First-principles data

SrTcRhSi2 (P4/nmm) by DFT (r2SCAN) (remark: the magnetic order is undecided) => maximum magnetic moment on an individual atom 0.80 μB, saturation magnetisation μ_0M_s 0.12 T, absolute value of the spin polarization at EF 7 %, energetic preference for ferromagnetism over the lowest-lying alternative ordering 2 meV per magnetic atom
Ba2NiNbO6 (R-3m) by DFT (r2SCAN) => magnetization M 0.00 μ_B/atom
SrCaAu2P2 (P63/mmc) by DFT (r2SCAN) => theoretical bandgap 0.00 eV
NaPbAs (P63mc) by DFT (r2SCAN) => D_calc 5.88 g cm⁻³, decomposition energy (negative if stable) -43 meV atom⁻¹, E_coh per atom 2.64 eV per atom
NaFeOF2 (Pna21) by r²SCAN+U => magnetization M 0.00 μ_B/atom
LiAs5O12 (P21/m) by r²SCANh => volume per atom 10.8 A^3/atom
Ca2AlSi2 (Cmcm) by DFT (r2SCAN) => ΔEf -0.48 eV per atom
Tl2HgS2 (C2/m) by a fit to the RPA's screening (on r²SCAN's bands) => screening parameter μ 1.18 Å⁻¹
CsRbPtAs2 (Cmcm) by DFT (r2SCAN) => ΔEf -0.62 eV per atom
HgPt2I6 (P-1) by hybrid DFT (HSE06) => theoretical bandgap 1.83 eV
Ag2PdBr4 (P21/c) by hybrid DFT (HSE06) => theoretical minimum direct band gap 1.88 eV
LiMn15O32 (Fmmm) by r²SCAN+U => shear modulus 104 GPa, modulus of elasticity 268 GPa